compound	system	theory	remark	result
β-phase Si3N4(0001) with mixed surface termination, 6.0 NH2 plus 6.0 NH per nm²	etch step (*N)2(*NH)Si(NH2) + HF(g) + MeOH(g) → (*N)2(*NH)SiF + CH3OH(g) + NH3(g) (HF replacing NH2, with MeOH as the proton's relay), 1.50 nm² slab cell	RPBE//r2SCAN+rVV10	r2SCAN+rVV10 missed its lab check on barriers; other bonds change too	activation barrier relative to the adsorbed state 1.37 eV
amorphous SiO2 with 4.1 × 10¹⁴ F atoms/cm²	etch step (*O)2SiF2 + CHF3(g) → (*O)SiF3 + *OCHF2 (CHF3 breaking the Si-O back bond; once the site has reacted with 1 HF), cleavage of the 1.60 Å bond of the Si initially coordinated by F at 1.56 and 1.57 Å and O at 1.60 and 1.60 Å, cell area 1.45 nm²	HSE06-D3(BJ)//r2SCAN+rVV10	r2SCAN+rVV10 missed its lab check on barriers; one patch of a glass that a learned potential made; one site of one small amorphous model; the surface is metastable, as it has a lower form	activation barrier relative to the adsorbed reactants 2.76 eV; relative TS energy (separated reactants = 0) 2.48 eV; reverse activation energy 2.75 eV; overall activation barrier ΔE‡ (largest uphill difference between any state and a subsequent one) 2.76 eV
Ge(100)-(2×1) with mixed SH/H termination, one SH and one H on every dimer, all SH on a common side of the row	etch step (*Ge)2(*GeH)Ge(SH) + HF(g) + H2O(g) → (*Ge)(*GeH)GeF(SH) + *GeH + H2O(g) (HF breaking the Ge-Ge back bond, with H2O as the proton's relay), the site Ge atom begins bonded to S at 2.26 Å and to Ge at 2.45, 2.46, 2.50 Å, 1.28 nm² lateral cell	HSE06-D3(BJ)//r2SCAN+rVV10	r2SCAN+rVV10 missed its lab check on barriers	activation barrier relative to the adsorbed state 2.22 eV; transition-state energy vs. reactants at infinite separation 1.20 eV; reverse reaction barrier with the products still adsorbed 1.05 eV